First-principles data

Within r2SCAN, SrCaPd2CuGe3 in P1 (-1% uniaxial strain along [001]) is found to have a volume per atom of 20 Å³ per atom.
Within r2SCAN, the Ag-Cu-Al compound AgCu₂Al₃ in #164 is found to have a crystal density of 6.205 g/cm^3, an average nearest-neighbor distance of 2.585 Å, a lattice parameter a of 4.298 Å, a lattice parameter c of 5.285 Å and an Ag-site bond length averaged over the 8 nearest neighbours of 2.671 Å.
the Ca-Ir-Ga compound CaIrGa₆ in #123 was studied in LDA, where its calculated band-gap energy equals 0.0 eV.
C₁₆H₂₀Te₂ in #2 was studied in rVV10, where its calculated band-gap energy equals 2.0 eV.